## CoRuWTe6 in P-1
r2SCAN+rVV10 results
mean atomic volume: 24.1 Å3/atom

## Mn2CrSbS6 in Imma
r2SCAN+rVV10 results
formation enthalpy: -0.77 eV/atom

## W2MoN6 in Cmcm
r2SCAN results
magnetization M: 0.00 μB per atom

## Ti6VO12 in P1
HSE06 results
largest atomic magnetic moment: 1.49 μ_B
Js: 0.00 T
energy by which FM order is favored over the best competing order: -2 meV per magnetic atom

## NiAs-type MgSe in P63/mmc
r2SCAN+rVV10 results
elastic shear modulus: 21 GPa
E-modulus: 57 GPa

## Ba2ZnZrS5 in Pca2_1, NSP calculation
r2SCAN results
mean atomic volume: 26.3 Å3/atom

## Hf3TiN5 in P63/mmc
r2SCAN results
mean atomic volume: 11.9 Å3/atom

## LaRuSiO5 in P-1
HSE06 results
magnetization M: 0.00 μB per atom

## BaSrTiF6 in P2_1
r2SCAN+U results
calculated band gap Eg: 1.56 eV

## Ru2SiO6 in P2_1
r2SCAN results
magnetization M: 0.00 μB per atom

## GdGaO2 in C2/m
r2SCAN results
magnetization M: 0.00 μB per atom

## Ta2Fe4AlSi in P4/mmm
r2SCAN results
elastic shear modulus: 118 GPa
E-modulus: 290 GPa

## Ba3TeS2 in Pnma, compare: mixture
RPBE results
V0 (RPBE): 38.21 Å3/atom
RPBE formation energy: -1.949 eV/atom

## Co2Pd4P in P4/mmm, double counting: fixed, bands: pbesol, kelvin: 600
PBEsol+DMFT at 600 K with a fixed double counting results
magnetic-ion share of the DMFT DOS at the gap edge where that share is smaller (0 if gapless or if a wide band sets the gap): 0.00 %

## NaLiLu2(NO3)8 in P1
HSEsol results
calculated band gap Eg: 5.36 eV

## CaZn3O4 in Cm
HSE06 results
calculated band gap Eg: 3.03 eV

## Ni8Sn in I4/mmm, double counting: fixed, bands: pbesol, kelvin: 600
PBEsol+DMFT at 600 K with a fixed double counting results
magnetic-ion share of the DMFT DOS at the gap edge where that share is smaller (0 if gapless or if a wide band sets the gap): 0.00 %

## RuNbO5 in Cc
r2SCAN+rVV10 results
mean atomic volume: 11.2 Å3/atom

## Ca2YFe6As6 in I4/mmm, double counting: fixed, bands: pbesol, kelvin: 600
PBEsol+DMFT at 600 K with a fixed double counting, paramagnetic results
calculated paramagnetic-phase band gap from dynamical mean-field theory: 0.0 eV
correlation-induced mass enhancement calculated with DMFT: 2.69
Sommerfeld coefficient γ per formula unit from DMFT: 136.1 mJ/(mol K²)
largest long-lived local moment along one axis in paramagnetic DMFT: 1.36 μ_B
largest DMFT instantaneous local moment m_inst along the spin quantisation axis: 2.16 μ_B

## YNiTiS5 in C2/m
r2SCAN+rVV10 results
mean atomic volume: 18.3 Å3/atom

## Ti2ON2 in Ibca
r2SCANh results
calculated minimum vertical gap between the valence and conduction bands: 1.73 eV
volumetric mass density: 4.48 g/cm3
ΔE vs. competing phases: 65 meV/atom

## Cs3TlI4 in R-3m
r2SCAN+rVV10 results
magnetization M: 0.00 μB per atom

## W3As4Se12 in P31m, (0001)-oriented surface
r2SCAN+rVV10 results
specific surface energy: 0.17 J/m2

## MgNpRuO6 in P2_1
r2SCAN results
formation enthalpy: -2.39 eV/atom

## Li4Ga3AlGe4 in P6_3mc
r2SCAN results
elastic shear modulus: 47.1 GPa
E-modulus: 112 GPa

## Na4AlNH4 in P3m1
r2SCAN+rVV10 results
volumetric mass density: 1.85 g/cm3
ΔE vs. competing phases: 31 meV/atom
cohesive energy: 2.79 eV/atom

## MoSeF7 in P1
r2SCAN+U+rVV10 results
formation enthalpy: -2.24 eV/atom

## Fe9C in P6_3mc
r2SCAN results
magnetocrystalline anisotropy field from self-consistent r2SCAN calculations: 1.0 T
hardness parameter κ from self-consistent r2SCAN calculations: 0.46
theoretical maximum BH product from self-consistent r2SCAN calculations: 1136 kJ/m³
μ_0M (r2SCAN): 2.42 T

## Ti2O3 in C2/c
r2SCAN+U results
volumetric mass density: 4.40 g/cm3
ΔE vs. competing phases: 6 meV/atom
measured: Ti2O3 (corundum, R-3c): density 4486 kg/m³ (calculated density)

## YScTe3 in Cmcm
r2SCAN+rVV10 results
magnetization M: 0.00 μB per atom

## SrLaGaReO6 in R3
HSE06 results
largest atomic magnetic moment: 1.38 μ_B
Js: 0.14 T
energy by which FM order is favored over the best competing order: -163 meV per magnetic atom

## Y2CoSnO6 in P31m
r2SCAN+U+rVV10 results
volumetric mass density: 5.61 g/cm3
ΔE vs. competing phases: 158 meV/atom
density of states at the Fermi level: 0.09 per eV per atom